Calculated properties

free-standing θ-Al$_{2}$O$_{3}$(001) slab (C2/m) with 7 cation layers, hkl relative to a 11.8 Å × 2.9 Å × 5.6 Å cell, unpassivated by r2SCAN+rVV10 (remark: not checked against measurements) → surface stress along the cell's 2.90 Å edge (positive if tensile) -3.26 N/m, surface stress perpendicular to the cell's 2.90 Å edge (positive if tensile) 3.14 N/m, magnitude of the shear surface stress along the cell's 2.90 Å edge 0.00 N/m